We ran r2SCAN+rVV10 on ScY2Tl3Te6 (space group No. 12) and found that its average Tl Bader charge is 0.50 e, its average Y Bader charge is 1.85 e, its average Sc Bader charge is 1.71 e and its average Te Bader charge is -1.15 e.

We ran r2SCAN+rVV10 on K5RbTe3 (space group No. 15) and found that its average Rb Bader charge is 0.74 e, its average K Bader charge is 0.78 e and its average Te Bader charge is -1.54 e.

When In3SnBi4 (space group C2/m) is calculated with r2SCAN+rVV10, the average In Bader charge is 0.15 e, the average Sn Bader charge is -0.03 e and the average Bi Bader charge is -0.11 e.

When Sb2SeS2 (space group No. 62) is calculated with r2SCAN+rVV10, the average Sb Bader charge is 1.16 e, the average Se Bader charge is -0.61 e and the average S Bader charge is -0.86 e.

When AgScF4 (space group Cmmm) is calculated with r²SCAN, the average Ag Bader charge is 0.82 e, the average Sc Bader charge is 2.24 e and the average F Bader charge is -0.77 e.

We ran r²SCAN on AuLaSi2 (space group No. 63) and found that its average La Bader charge is 1.50 e, its average Au Bader charge is -0.85 e and its average Si Bader charge is -0.33 e.

We ran r²SCAN on Zn3Cu2La (space group No. 191) and found that its average La Bader charge is 1.40 e, its average Cu Bader charge is -0.40 e and its average Zn Bader charge is -0.20 e.

When IrFeP (space group No. 216) is calculated with r²SCAN, the average Fe Bader charge is 0.62 e, the average Ir Bader charge is -0.45 e and the average P Bader charge is -0.17 e.